PET-OMAD-S+D3(BJ) (machine-learned potential) run on ordered Cd₀.₅Zn₀.₅Te (P3m1) finished: c44 = 15.41 GPa, ν_VRH = 0.337, aggregate compressional wave velocity V_P = 3.473 km/s, polycrystalline transverse sound velocity = 1.721 km/s, Debye temperature from elastic constants = 185.3 K
PET-OMat-S+D3(BJ) (machine-learned potential) run on A-type yttrium(III) oxide finished: c44 = 80.52 GPa
MACE-MPA-0+D3(BJ) (machine-learned potential) run on yttrium orthoaluminate (R3̄c) (remark: doubtful: the cell is unstable against strain in DFT) finished: c44 = 121.8 GPa
PBEsol run on L12 NbRh₃ finished: c44 = 203.4 GPa, ν_VRH = 0.254, aggregate compressional wave velocity V_P = 6.572 km/s, polycrystalline transverse sound velocity = 3.775 km/s, Debye temperature from elastic constants = 515.5 K